According to r2SCAN+rVV10, a sheet of Sb4Se3Te3 in P2/m (1 layer) has a mean distance to the nearest neighbour of 2.866 Å, a height between the outermost atoms of 7.597 Å, a lattice constant a of 4.142 Å and a lattice constant b of 7.126 Å.
According to PBE, a (110) film of BN (about 9 Å thick, with Al for the outermost B) has a mean distance to the nearest neighbour of 1.598 Å, a height between the outermost atoms of 8.244 Å and a distance from a replaced site to the nearest atom of the rest of the film of 1.801 Å.
At the PBEsol level, the (001) surface of PdNiSi2 in P21 (4.6 Å film) shows a mean distance to the nearest neighbour of 2.382 Å, a distance between the film's outermost nuclei of 2.611 Å and a shortest distance between two atoms of 2.359 Å.
According to PBE, the (11-20) surface of PtCu in P-6m2 (6.8 Å thick film) has a mean distance to the nearest neighbour of 2.569 Å, a distance between the film's outermost nuclei of 5.240 Å and a shortest distance between two atoms of 2.521 Å.